Computed values

Task: estimate the collision-limit rate theory on CCSD(T)//ωB97X-D3(BJ) result for the protolytic elimination of HCl from SnCl2 + H2O2 to form Sn(OOH)Cl in the gas phase (remark: the same calculation in ωB97M-V missed its lab check on rates; no saddle was found, and the real rate may be far lower; a second search found a slower path, over a saddle).
Answer: log10 k∞ at 100 °C (upper limit, k∞ in cm³ molecule⁻¹ s⁻¹) -16.2, log10 k∞ at 200 °C (upper limit, k∞ in cm³ molecule⁻¹ s⁻¹) -14.8, log10 k∞ at 300 °C (upper limit, k∞ in cm³ molecule⁻¹ s⁻¹) -14.0 and log10 k∞ at 400 °C (upper limit, k∞ in cm³ molecule⁻¹ s⁻¹) -13.3